Simulation summary

β-K₂SO₄ / revPBE+D3 (remark: the highest polar mode's) / transverse optical phonon frequency at the Γ point 1113 1/cm
brownmillerite-type Co₂Sr₂O₅ (Ima2, #46) / optB86b-vdW / bulk modulus 109 GPa